Si<sub>2</sub>GeSn in Pmm2, +1.5% biaxial strain in the (001) plane, {001} in the parent tetragonal cell by DFT (PBEsol) => calculated highest occupied to lowest unoccupied eigenvalue gap 0.000 eV